Relaxed structures from a DFT study of the ligand transfer F* + AlCl(CH3)2 → CH3* + AlFCl(CH3), which hands CH3 to a top Zn atom (originally bonded to 5 F) on ZnF2(110)

They can include metastable forms and reference structures, such as a clean host or a free molecule. Learned potentials proposed many of the starting structures, and made any amorphous part.

A slab (AlC2ClF96H6Zn48), relaxed in r2SCAN+rVV10 with the first 40 atoms held:
154
Lattice="13.2354 0 0 6.6177 12.4841 0 0 0 25" pbc="T T F"
F 0.038 0 6
F 6.654 0 6
F 6.655 3.121 6
F 13.273 3.121 6
F 6.655 6.242 6
F 13.272 6.242 6
F 6.656 9.364 6
F 13.272 9.363 6
F 4.474 1.561 6.997
F 11.092 1.561 6.997
F 4.474 4.682 6.997
F 11.091 4.682 6.997
F 4.474 7.803 6.997
F 11.091 7.803 6.997
F 11.091 10.924 6.997
F 17.709 10.924 6.997
Zn 6.56 1.561 7.133
Zn 13.178 1.561 7.133
Zn 6.56 4.682 7.133
Zn 13.178 4.682 7.133
Zn 6.56 7.803 7.133
Zn 13.178 7.803 7.133
Zn 6.56 10.924 7.133
Zn 13.178 10.924 7.133
F 2.024 1.561 7.246
F 8.642 1.561 7.245
F 8.642 4.682 7.246
F 15.259 4.682 7.246
F 8.642 7.803 7.246
F 15.259 7.803 7.245
F 8.642 10.924 7.246
F 15.259 10.924 7.246
Zn 3.267 0 7.311
Zn 9.885 0 7.311
Zn 3.267 3.121 7.311
Zn 9.884 3.121 7.311
Zn 9.884 6.242 7.311
Zn 16.502 6.242 7.311
Zn 9.884 9.363 7.311
Zn 16.502 9.363 7.311
F 6.461 3.136 8.549
F 13.079 3.119 8.549
F 6.47 6.259 8.548
F 13.071 6.266 8.543
F 6.462 9.344 8.538
F 13.062 12.466 8.53
F 19.691 12.473 8.546
F 13.079 9.361 8.558
F 3.402 3.146 9.26
F 10.005 3.172 9.266
F 3.388 6.282 9.298
F 9.984 6.264 9.319
F 10.017 9.303 9.276
F 16.619 9.327 9.29
F 10.051 12.473 9.254
F 16.616 12.457 9.258
F 7.928 1.568 10.35
F 1.321 1.545 10.4
F 14.554 4.66 10.393
F 7.943 10.933 10.387
Zn 6.615 0.026 10.492
Zn 3.3 1.563 10.534
Zn 9.919 1.573 10.5
Zn 6.615 3.118 10.549
F 7.939 4.691 10.476
Zn 6.607 6.221 10.51
Zn 13.231 6.214 10.498
F 14.539 7.823 10.542
Zn 6.614 9.393 10.492
Zn 13.232 9.365 10.544
Zn 9.937 10.913 10.507
F 14.531 10.914 10.485
Zn 13.233 0.007 10.551
F 11.905 1.545 10.642
F 5.285 1.561 10.609
Zn 13.228 3.108 10.559
Zn 3.295 4.703 10.605
F 5.293 4.682 10.649
F 11.906 4.662 10.624
F 7.921 7.801 10.587
Zn 16.538 10.908 10.574
F 18.529 10.936 10.632
Zn 9.927 4.724 10.694
F 5.327 7.808 10.721
Zn 9.932 7.757 10.702
F 11.942 7.821 10.746
Zn 16.549 7.797 10.692
F 11.941 10.922 10.711
F 9.78 0.021 11.822
F 3.214 3.085 11.828
F 9.791 3.066 11.828
F 9.878 9.429 11.827
F 9.849 12.467 11.837
F 16.419 6.214 11.94
F 16.447 9.412 11.905
F 9.935 6.247 12.055
F 6.772 0.142 12.483
F 6.718 3.038 12.545
F 13.381 3.043 12.548
F 6.757 6.113 12.547
F 13.366 6.098 12.459
F 6.747 9.55 12.506
F 0.174 0.014 12.553
F 13.382 9.439 12.701
F 4.67 7.79 13.536
Zn 6.732 7.833 13.497
F 4.64 4.618 13.721
Zn 13.306 7.638 13.692
Zn 13.302 11.101 13.722
Zn 9.928 0.001 13.776
Zn 3.349 3.104 13.787
Zn 9.933 3.098 13.79
F 11.243 4.528 13.76
F 8.667 7.964 13.772
Zn 9.983 9.389 13.788
F 17.843 11 13.785
Zn 9.935 12.482 13.791
F 4.591 1.536 13.915
F 11.19 1.525 13.888
Zn 6.631 4.633 13.924
F 15.27 7.875 13.929
F 11.418 8.11 13.912
Zn 16.632 9.361 13.923
F 11.257 10.967 13.93
Zn 13.27 1.531 13.997
F 8.615 4.55 13.976
Zn 13.259 4.589 14.01
F 15.328 4.587 13.994
Zn 3.32 6.228 13.996
Zn 6.641 10.951 13.976
F 2.129 1.536 14.11
Zn 6.653 1.616 14.056
F 8.739 10.915 14.149
F 15.307 10.933 14.096
F 8.717 1.54 14.154
Zn 10.008 6.212 14.238
F 13.247 6.255 15.016
F 6.452 9.177 15.09
F 13.214 12.437 15.078
F 13.211 3.053 15.169
F 6.507 3.181 15.178
F 6.369 6.699 15.166
F 6.602 12.44 15.153
F 17.303 9.077 15.755
Al 5.41 7.959 16.121
Cl 3.715 6.273 16.227
C 9.986 6.468 16.168
H 10.074 7.524 16.436
H 10.823 5.938 16.624
H 9.051 6.091 16.585
C 6.079 8.091 17.924
H 6.973 8.716 17.987
H 6.341 7.108 18.323
H 5.333 8.522 18.597

A slab (AlC2ClF96H6Zn48), relaxed in r2SCAN+rVV10 with the first 40 atoms held:
154
Lattice="13.2354 0 0 6.6177 12.4841 0 0 0 25" pbc="T T F"
F 0.038 0 6
F 6.654 0 6
F 6.655 3.121 6
F 13.273 3.121 6
F 6.655 6.242 6
F 13.272 6.242 6
F 6.656 9.364 6
F 13.272 9.363 6
F 4.474 1.561 6.997
F 11.092 1.561 6.997
F 4.474 4.682 6.997
F 11.091 4.682 6.997
F 4.474 7.803 6.997
F 11.091 7.803 6.997
F 11.091 10.924 6.997
F 17.709 10.924 6.997
Zn 6.56 1.561 7.133
Zn 13.178 1.561 7.133
Zn 6.56 4.682 7.133
Zn 13.178 4.682 7.133
Zn 6.56 7.803 7.133
Zn 13.178 7.803 7.133
Zn 6.56 10.924 7.133
Zn 13.178 10.924 7.133
F 2.024 1.561 7.246
F 8.642 1.561 7.245
F 8.642 4.682 7.246
F 15.259 4.682 7.246
F 8.642 7.803 7.246
F 15.259 7.803 7.245
F 8.642 10.924 7.246
F 15.259 10.924 7.246
Zn 3.267 0 7.311
Zn 9.885 0 7.311
Zn 3.267 3.121 7.311
Zn 9.884 3.121 7.311
Zn 9.884 6.242 7.311
Zn 16.502 6.242 7.311
Zn 9.884 9.363 7.311
Zn 16.502 9.363 7.311
F 6.464 3.143 8.537
F 6.471 6.236 8.547
F 13.072 6.26 8.542
F 6.458 9.351 8.549
F 13.065 12.47 8.53
F 19.689 12.478 8.546
F 13.083 3.123 8.552
F 13.072 9.365 8.552
F 3.433 -0.001 9.258
F 3.414 3.156 9.283
F 9.974 3.187 9.269
F 3.387 6.221 9.297
F 9.981 6.244 9.32
F 10.043 9.317 9.273
F 16.602 9.339 9.267
F 16.607 12.469 9.255
F 7.93 1.564 10.343
F 1.322 1.539 10.411
F 14.566 4.656 10.433
F 7.936 10.929 10.395
Zn 6.611 0.018 10.492
Zn 9.923 1.572 10.497
Zn 6.611 3.112 10.498
Zn 13.23 6.207 10.496
Zn 6.603 6.281 10.51
F 7.937 7.818 10.477
F 14.527 7.824 10.499
Zn 6.611 9.388 10.537
Zn 13.217 9.36 10.536
Zn 9.927 10.911 10.511
F 14.526 10.908 10.473
Zn 16.532 10.921 10.543
F 11.904 1.54 10.623
Zn 3.3 1.575 10.57
F 5.295 1.559 10.604
Zn 13.235 3.102 10.559
F 7.918 4.709 10.592
F 11.908 4.659 10.627
Zn 16.532 7.777 10.6
F 18.513 10.937 10.631
Zn 19.85 12.483 10.555
Zn 3.307 4.68 10.7
F 5.322 4.697 10.714
Zn 9.93 4.729 10.713
F 5.292 7.822 10.651
Zn 9.926 7.762 10.684
F 11.934 7.818 10.735
F 11.938 10.917 10.726
F 9.787 0.004 11.84
F 9.818 3.048 11.819
F 9.849 9.41 11.84
F 16.425 9.394 11.834
F 9.851 12.451 11.828
F 3.24 3.063 11.904
F 16.42 6.284 11.941
F 9.927 6.271 12.059
F 6.818 0.108 12.48
F 6.748 2.963 12.511
F 13.368 3.014 12.54
F 13.367 6.14 12.456
F 6.749 6.388 12.55
F 6.704 9.481 12.529
F 6.745 12.46 12.558
F 13.371 9.413 12.703
F 4.69 4.683 13.544
Zn 6.734 4.67 13.51
F 11.292 4.528 13.703
Zn 13.276 7.649 13.711
F 4.618 7.853 13.714
Zn 13.263 11.086 13.73
F 4.658 1.473 13.813
Zn 10.013 3.08 13.777
F 8.659 4.497 13.83
Zn 9.914 9.358 13.802
Zn 16.591 9.366 13.783
Zn 9.964 12.471 13.783
Zn 16.506 12.479 13.795
F 11.18 1.487 13.911
Zn 3.373 3.112 13.94
F 15.323 4.64 13.881
Zn 6.63 7.884 13.893
F 8.618 7.914 13.927
F 11.366 8.084 13.938
F 11.266 10.923 13.94
F 17.757 10.944 13.937
Zn 13.302 1.525 13.99
Zn 6.648 1.596 14.04
Zn 13.291 4.596 13.996
Zn 3.32 6.235 13.993
F 15.26 7.941 14.036
Zn 6.646 10.931 14.008
F 2.152 1.508 14.096
F 8.762 10.931 14.132
F 15.267 10.901 14.105
F 8.694 1.563 14.173
Zn 10.015 6.197 14.23
F 13.26 6.263 15.019
F 13.227 3.06 15.149
F 6.468 3.315 15.135
F 6.503 9.339 15.124
F 13.233 12.446 15.09
F 19.82 12.462 15.146
F 6.362 5.792 15.18
F 4.075 3.426 15.761
Al 5.401 4.55 16.137
Cl 3.703 6.246 16.224
C 10.018 6.209 16.178
H 9.176 5.626 16.557
H 10.949 5.785 16.555
H 9.922 7.225 16.564
C 6.058 4.432 17.946
H 7.027 3.928 17.999
H 6.184 5.423 18.388
H 5.369 3.879 18.589

A slab (CF95H3Zn48), relaxed in r2SCAN+rVV10 with the first 40 atoms held:
147
Lattice="13.2354 0 0 6.6177 12.4841 0 0 0 25" pbc="T T F"
F 0.038 0 6
F 6.654 0 6
F 6.655 3.121 6
F 13.273 3.121 6
F 6.655 6.242 6
F 13.272 6.242 6
F 6.656 9.364 6
F 13.272 9.363 6
F 4.474 1.561 6.997
F 11.092 1.561 6.997
F 4.474 4.682 6.997
F 11.091 4.682 6.997
F 4.474 7.803 6.997
F 11.091 7.803 6.997
F 11.091 10.924 6.997
F 17.709 10.924 6.997
Zn 6.56 1.561 7.133
Zn 13.178 1.561 7.133
Zn 6.56 4.682 7.133
Zn 13.178 4.682 7.133
Zn 6.56 7.803 7.133
Zn 13.178 7.803 7.133
Zn 6.56 10.924 7.133
Zn 13.178 10.924 7.133
F 2.024 1.561 7.246
F 8.642 1.561 7.245
F 8.642 4.682 7.246
F 15.259 4.682 7.246
F 8.642 7.803 7.246
F 15.259 7.803 7.245
F 8.642 10.924 7.246
F 15.259 10.924 7.246
Zn 3.267 0 7.311
Zn 9.885 0 7.311
Zn 3.267 3.121 7.311
Zn 9.884 3.121 7.311
Zn 9.884 6.242 7.311
Zn 16.502 6.242 7.311
Zn 9.884 9.363 7.311
Zn 16.502 9.363 7.311
F 13.076 6.264 8.547
F 13.07 12.463 8.534
F 6.468 3.127 8.555
F 13.086 3.121 8.556
F 6.472 6.247 8.562
F 6.466 9.361 8.556
F 13.082 9.363 8.56
F 19.698 12.481 8.552
F 3.388 3.119 9.262
F 10.007 3.175 9.266
F 3.36 6.25 9.268
F 10.011 6.254 9.317
F 10.045 9.315 9.275
F 16.586 9.366 9.269
F 10.043 12.471 9.259
F 16.607 12.47 9.26
F 1.324 1.543 10.431
F 7.929 1.575 10.377
F 14.556 4.662 10.41
F 7.939 10.918 10.432
Zn 6.614 0.034 10.492
Zn 9.924 1.572 10.501
F 7.936 4.704 10.514
Zn 13.219 6.212 10.507
F 7.937 7.807 10.509
F 14.533 7.823 10.513
Zn 13.22 9.366 10.543
Zn 9.933 10.909 10.517
F 14.534 10.911 10.506
F 11.912 1.54 10.649
Zn 3.302 1.561 10.557
F 5.284 1.569 10.614
Zn 6.616 3.138 10.561
Zn 13.228 3.102 10.566
Zn 3.299 4.68 10.564
F 5.278 4.686 10.629
Zn 6.602 6.252 10.564
F 5.274 7.816 10.624
Zn 16.533 7.801 10.562
Zn 6.61 9.365 10.555
Zn 16.538 10.923 10.564
F 18.515 10.932 10.635
Zn 6.617 12.474 10.555
Zn 9.923 4.728 10.705
F 11.914 4.66 10.651
Zn 9.921 7.759 10.694
F 11.946 10.928 10.727
F 11.944 7.817 10.765
F 9.816 3.05 11.815
F 9.893 9.421 11.834
F 9.857 12.476 11.84
F 16.416 12.481 11.845
F 3.227 3.119 11.859
F 16.44 6.249 11.867
F 16.46 9.362 11.863
F 9.943 6.258 12.05
F 6.783 0.145 12.48
F 13.426 6.125 12.478
F 6.623 9.412 12.548
F 6.643 3.095 12.558
F 13.424 3.052 12.559
F 6.605 6.26 12.553
F 6.755 12.457 12.556
F 13.418 9.409 12.703
F 11.271 4.511 13.719
Zn 13.251 7.64 13.724
Zn 13.268 11.093 13.707
Zn 3.331 0.019 13.795
Zn 3.341 3.126 13.815
Zn 9.97 3.076 13.776
Zn 16.528 6.235 13.825
F 8.678 7.938 13.802
Zn 9.939 9.395 13.801
Zn 16.582 9.35 13.811
Zn 16.533 12.466 13.799
F 11.197 1.499 13.884
F 4.588 1.556 13.92
F 8.657 4.512 13.853
F 4.559 4.69 13.927
F 17.756 10.929 13.945
F 11.263 10.98 13.904
Zn 13.275 1.527 13.989
Zn 6.659 1.628 14.035
Zn 13.237 4.596 14.026
Zn 6.658 4.695 13.982
F 4.515 7.775 13.989
Zn 6.675 7.804 13.977
F 11.429 8.196 14.02
Zn 6.649 10.912 13.986
F 8.727 1.52 14.141
F 2.133 1.568 14.109
F 15.339 4.676 14.113
F 15.264 7.848 14.079
F 15.276 10.867 14.111
F 8.765 10.958 14.123
Zn 9.899 6.188 14.232
F 13.259 6.256 15.046
F 6.636 6.253 15.121
F 6.531 9.36 15.117
F 13.231 12.438 15.06
F 19.824 12.456 15.129
F 13.235 3.055 15.171
F 6.526 3.154 15.171
C 10.083 6.325 16.164
H 10.933 5.742 16.517
H 10.233 7.361 16.472
H 9.167 5.958 16.63
